Computed values

formula	symmetry	theory	result	experimental value
SrCa2BN3	P4/mmm, tetragonal	HSE06	calculated Eg 0.9 eV	-
ZrNbO4F	Cc	HSEsol	volume 12 Å^3/atom	-
zirconium(III) nitride	P63/mmc, hexagonal	r2SCAN	crystallographic density Dx 7.12 g/cm^3; cohesive energy per atom 7.05 eV per atom; total density of states (TDOS) at EF 0.198 per eV per atom	ZrN (NaCl type, Fm-3m): density 7.349 g/cm³ (X-ray density), cohesive energy 7.52 eV per atom
Cu6ZnGe	P-6m2, hexagonal	r2SCAN+rVV10	formation enthalpy 0.0 eV per atom	-